crystal & case & theory & remark & result \\
\hline
amorphous In2O3 & In atom (bonded to 6 O at 2.09 to 2.36 Å) (the higher in coupling of 2 such), defect-free, quenched sample 5 & LAK on r2SCAN geometries & such values missed their lab check, which had only other elements; a learned potential made the glass & C_Q(¹¹⁵In) 182 MHz \\
amorphous phase of In-Ga-Zn-O with 10:1:1 cation stoichiometry & In atom (neighbours O at 2.13, 2.17, 2.27 and 2.34 Å; H at 1.84 and 1.87 Å; nearest metal In at 2.96 Å; 1.81 Å from the defect) at an O vacancy holding two H (charge 0; as two H on metals; the missing O was bonded to 2 In and 1 Ga; nearest metals In at 1.8 Å, In at 2.1 Å, Ga at 2.9 Å, In at 3.2 Å and In at 3.5 Å) & LAK on r2SCAN geometries & such values missed their lab check, which had only other elements; a learned potential made the glass & C_Q(¹¹⁵In) -231 MHz; EFG tensor asymmetry 0.23 \\
a-In-Ga-O (cation ratio In:Ga = 2:1) & In atom (bonded to 6 O at 2.10 to 2.29 Å), defect-free, quenched sample 8 & r2SCAN with semicore states & such values missed their lab check, which had only other elements; a learned potential made the glass & C_Q(¹¹⁵In) 187 MHz \\
amorphous In-Ga oxide (In:Ga = 3:1) & In atom (bonded to 5 O; to 6 O without the defect; 2.66 Å from the defect) at an O vacancy (charge 0; the missing O was bonded to 3 In and 1 Ga; nearest metals In at 1.7 Å, In at 2.0 Å, Ga at 2.4 Å, In at 2.7 Å and In at 3.6 Å) & HSE06 on r2SCAN geometries & such values missed their lab check, which had only other elements; a learned potential made the glass & C_Q(¹¹⁵In) 230 MHz \\
amorphous phase of In-Ga-Zn-O with 2:1:2 cation stoichiometry & In atom (with a share of the trapped electrons; neighbours O at 2.11, 2.13, 2.14 and 2.39 Å; nearest metal Ga at 3.00 Å; 1.9 Å from the defect) at an O vacancy (charge 0; the missing O was bonded to 2 In and 2 Ga; nearest metals In at 1.9 Å, Ga at 2.1 Å, Ga at 2.2 Å, In at 2.4 Å and Zn at 2.9 Å) & HSE06 on r2SCAN geometries & such values missed their lab check, which had only other elements; a learned potential made the glass; it may ionize in a larger cell & C_Q(¹¹⁵In) -81 MHz; EFG tensor asymmetry 0.25 \\
amorphous phase of In-Ga-Zn-O with 3:2:1 cation stoichiometry & In atom (bonded to 6 O; 3.16 Å from the defect) at an O vacancy (charge 0; the missing O was bonded to 1 Ga and 3 Zn; nearest metals Zn at 1.6 Å, Ga at 1.7 Å, Zn at 2.3 Å, Zn at 2.5 Å and In at 3.2 Å) & LAK on r2SCAN geometries & such values missed their lab check, which had only other elements; a learned potential made the glass & C_Q(¹¹⁵In) 193 MHz \\
a-In-Ga-O (cation ratio In:Ga = 1:2) & In atom (bonded to 6 O; 3.83 Å from the defect) at interstitial H (charge -1; as H on metal; nearest metals In at 1.7 Å, In at 2.3 Å, Ga at 3.0 Å, In at 3.1 Å and Ga at 3.1 Å) & LAK on r2SCAN geometries & such values missed their lab check, which had only other elements; a learned potential made the glass; usually not the lowest form at this charge & C_Q(¹¹⁵In) -253 MHz \\
amorphous phase of In-Ga-Zn-O with 4:1:1 cation stoichiometry & In atom (bonded to 5 O and 1 H; to 6 O without the defect; 2.03 Å from the defect) at an O vacancy holding two H (charge +2; as one H on metal and a hydroxyl; the missing O was bonded to 4 In; nearest metals In at 2.1 Å, In at 2.3 Å, In at 2.5 Å, In at 2.6 Å and Ga at 3.3 Å) & DFT-r2SCAN & such values missed their lab check, which had only other elements; a learned potential made the glass & C_Q(¹¹⁵In) -180 MHz; EFG tensor asymmetry 0.88 \\
a-In-Ga-O (cation ratio In:Ga = 1:1) & In atom (neighbours O at 2.07, 2.07, 2.10 and 2.19 Å; H at 1.90 Å; nearest metal Ga at 3.29 Å; 1.9 Å from the defect) at an O vacancy holding two H (charge 0; as two H on metals; the missing O was bonded to 3 In and 1 Ga; nearest metals In at 1.9 Å, In at 2.1 Å, Ga at 2.4 Å, In at 2.5 Å and In at 3.9 Å) & LAK on r2SCAN geometries & such values missed their lab check, which had only other elements; a learned potential made the glass; the sign means little, as η is near 1 & C_Q(¹¹⁵In) -170 MHz; EFG tensor asymmetry 0.97 \\
amorphous In-Ga-Zn oxide (In:Ga:Zn = 1:1:2) & In atom (bonded to 5 O; 3.68 Å from the defect) at an O vacancy (charge +2; the missing O was bonded to 2 In and 2 Zn; nearest metals Zn at 2.3 Å, In at 2.3 Å, In at 2.3 Å, Zn at 2.8 Å and Zn at 3.2 Å) & HSE06 on r2SCAN geometries & such values missed their lab check, which had only other elements; a learned potential made the glass & C_Q(¹¹⁵In) 186 MHz \\
a-In-Zn-O (cation ratio In:Zn = 2:1) & In atom (bonded to 5 O; 3.07 Å from the defect) at interstitial H (charge -1; as H on metal; nearest metals Zn at 1.6 Å, Zn at 1.8 Å, Zn at 2.9 Å, In at 2.9 Å and In at 3.1 Å) & DFT-r2SCAN & such values missed their lab check, which had only other elements; a learned potential made the glass; usually not the lowest form at this charge & C_Q(¹¹⁵In) -238 MHz; EFG tensor asymmetry 0.48 \\
a-In-Zn-O (cation ratio In:Zn = 1:2) & In atom (bonded to 5 O; to 4 O without the defect; 3.84 Å from the defect) at an O vacancy (charge +2; the missing O was bonded to 1 In and 3 Zn; nearest metals Zn at 1.6 Å, Zn at 2.2 Å, Zn at 2.2 Å, In at 3.2 Å and In at 3.3 Å) & DFT-r2SCAN & such values missed their lab check, which had only other elements; a learned potential made the glass; includes a lasting rearrangement of the glass & C_Q(¹¹⁵In) -208 MHz; EFG tensor asymmetry 0.38 \\